[r2SCAN+rVV10] BiSbTe₃ (space group #11): E_f = -0.20 eV per atom
[r2SCAN+rVV10] CuInZrTe₄ (space group #6): E_f = -0.51 eV per atom
[r²SCAN] TiVN₂ (space group #141): E_f = -1.62 eV per atom
[r2SCAN+U] MnRhO3 (space group P63/mmc): mass density = 6.48 g cm⁻³